added fluorine atom in amorphous Ta₅₀C₂₅N₂₅, mean over cells, without zero-point energy; RPBE on rescaled r2SCAN geometries (remark: not checked against measurements; a site's energy may be too low, if the glass itself settled; a most stable site has a host atom moved to another place, and a lower one may have been missed; an unconverged hop may be higher; the glass itself settled at a site, which makes this unsure; for H in metallic glasses such barriers are mostly above the measured ones; a learned potential made the glass); diffusivity activation energy (Ea): 2.74 eV
added boron atom in amorphous Ta₄N₅, in one cell, at the highest saddle of the easiest endless path, with nearby atoms N 1.44, N 1.46, Ta 2.36, Ta 2.39, Ta 2.41, Ta 2.62, Ta 2.77 Å away, without zero-point energy; RPBE on rescaled r2SCAN geometries (remark: not checked against measurements; a most stable site has a host atom moved to another place, and a lower one may have been missed; the chain of hops may not join up in DFT; for H in metallic glasses such barriers are mostly above the measured ones; a learned potential made the glass); diffusivity activation energy (Ea): 3.01 eV
added argon atom in amorphous TiN, mean over cells, without zero-point energy; RPBE on rescaled r2SCAN geometries (remark: not checked against measurements; the glass itself settled at a site, which makes this unsure; a most stable site has a host atom moved to another place, and a lower one may have been missed; leaves out a cell with no converged saddle; for H in metallic glasses such barriers are mostly above the measured ones; a learned potential made the glass); diffusivity activation energy (Ea): 4.91 eV
added chlorine atom in amorphous Mo₂C, in one cell, at the highest saddle of the easiest endless path, with nearby atoms Mo 2.25, Mo 2.30, Mo 2.32, Mo 2.38, C 2.56, Mo 2.72, Mo 2.86 Å away, without zero-point energy; r2SCAN (remark: not checked against measurements; the glass itself settled at a site, which makes this unsure; a most stable site has a host atom moved to another place, and a lower one may have been missed; for H in metallic glasses such barriers are mostly above the measured ones; a learned potential made the glass); diffusivity activation energy (Ea): 2.83 eV
added nitrogen atom in amorphous Ru₇₂B₂₈, in one cell, at the highest saddle of the easiest endless path, with nearby atoms Ru 1.90, Ru 1.92, Ru 2.00, Ru 2.03, B 2.05 Å away, without zero-point energy; r2SCAN (remark: not checked against measurements; a most stable site has a host atom moved to another place, and a lower one may have been missed; for H in metallic glasses such barriers are mostly above the measured ones; a learned potential made the glass); diffusivity activation energy (Ea): 1.77 eV
added oxygen atom in amorphous Zr₄₁Si₁₁N₄₈, in one cell, at the highest saddle of the easiest endless path, with nearby atoms Zr 2.04, Zr 2.06, Si 2.36 Å away, without zero-point energy; r2SCAN (remark: not checked against measurements; a most stable site has a host atom moved to another place, and a lower one may have been missed; for H in metallic glasses such barriers are mostly above the measured ones; a learned potential made the glass); diffusivity activation energy (Ea): 2.31 eV
an extra Ar atom in amorphous WSi2, in one cell, at the highest saddle of the easiest endless path, with nearby atoms Si 2.39, W 2.39, Si 2.80 Å away, without zero-point energy; PBEsol on rescaled r2SCAN geometries (remark: not checked against measurements; a site's energy may be too low, if the glass itself settled; a cell of the glass isn't fully settled; the settled glass's own saddles weren't calculated, which makes the barrier unsure; a most stable site has a host atom moved to another place, and a lower one may have been missed; the chain of hops may not join up in DFT; for H in metallic glasses such barriers are mostly above the measured ones; a learned potential made the glass); diffusivity activation energy (Ea): 4.55 eV
added nitrogen atom in amorphous Ta₇₅Si₂₅, in one cell, at the highest saddle of the easiest endless path, with nearby atoms Si 1.82, Ta 2.12, Ta 2.14, Ta 2.36, Ta 2.44, Ta 2.65 Å away, without zero-point energy; RPBE on rescaled r2SCAN geometries (remark: not checked against measurements; the glass itself settled at a site, which makes this unsure; a most stable site has a host atom moved to another place, and a lower one may have been missed; for H in metallic glasses such barriers are mostly above the measured ones; a learned potential made the glass); diffusivity activation energy (Ea): 2.50 eV